Compound & Space group & Functional & Remark & Result \\
\hline
BaMgPdAg & R3m & r²SCAN & - & Ag-site Vzz 8.99 ×10²¹ V/m²; electric field gradient asymmetry η at the silver nucleus 0.00 \\
MgGa8Al2 & P-1, triclinic & r²SCAN & - & second-order elastic constant C44 9.3 GPa; second-order elastic constant C55 18.1 GPa; second-order elastic constant C66 16.6 GPa; second-order elastic constant C14 -3.6 GPa; second-order elastic constant C15 1.9 GPa; second-order elastic constant C16 0.0 GPa \\
spinel CdIn2Se4 & Fd-3m & r2SCAN+rVV10 & - & Bader partial charge averaged over Cd sites 0.83 e; Bader partial charge averaged over In sites 1.28 e; Bader partial charge averaged over Se sites -0.85 e \\
Am2OCl8 & Immm, orthorhombic & r2SCAN+rVV10 & - & Fermi-level density of states g(EF) in the presence of SOC 0.40 per eV per atom \\
YHf3 & P63/mmc & r²SCAN & - & formation energy per atom 0.12 eV atom⁻¹ \\
TiCo3Al2 & Cmmm, orthorhombic & r²SCAN & - & 3d orbital population per Ti atom (occupied states) 2.9; Ti 3d-band center vs. EF (occupied states) -2.62 eV; 3d orbital population per Co atom (occupied states) 8.0; Co 3d-band center vs. EF (occupied states) -2.30 eV; 3p orbital population per Al atom (occupied states) 2.5; Al 3p-band center vs. EF (occupied states) -4.08 eV \\
Pd6Sb2P & P-62m, hexagonal & r²SCAN & - & plasma energy 4.51 eV; root mean square (RMS) electron velocity on the Fermi surface 4.95 ×10⁵ m/s; product of resistivity and mean free path 13.2 ×10⁻¹⁶ Ω m²; lowest Drude plasma frequency 4.50 eV; maximum Drude plasma frequency 4.51 eV; electrical resistivity times electron mean free path (ρ·λ) for transport along the best axis 13.2 ×10⁻¹⁶ Ω m² \\
Mg2Pd3Si & R-3m, rhombohedral & r²SCAN & - & mean Mg Bader volume 6.3 Å^3; mean Pd Bader volume 22.8 Å^3; mean Si Bader volume 14.7 Å^3 \\
ordered TlSr0.5Ca0.5Cl3 & R3, rhombohedral & HSE06 & - & calculated E_gap 5.40 eV \\
Zn4MnTe5 & I-4 & r2SCAN+rVV10 & - & Bader partial charge averaged over Zn sites 0.60 e; Bader partial charge averaged over Mn sites 0.96 e; Bader partial charge averaged over Te sites -0.67 e \\
Pd7InGe2 & I4/mmm & r²SCAN & metallic, and in good metals electrons carry most of the heat & ratio of bulk to shear moduli (K/G) 3.24; longitudinal speed of sound 4.65 km/s; S-wave velocity VS 2.17 km/s; average sound velocity 2.45 km/s; ΘD 288 K; κph,min 0.78 W/(m K) \\
Na3Y3PdO8 & R-3m & r²SCAN & - & 4d orbital population per Y atom (occupied states) 1.2; DOS-weighted average of E − E_VBM over occupied Y 4d states -2.45 eV; 4d orbital population per Pd atom (occupied states) 8.0; DOS-weighted average of E − E_VBM over occupied Pd 4d states -3.21 eV; 2p orbital population per O atom (occupied states) 5.0; DOS-weighted average of E − E_VBM over occupied O 2p states -1.88 eV \\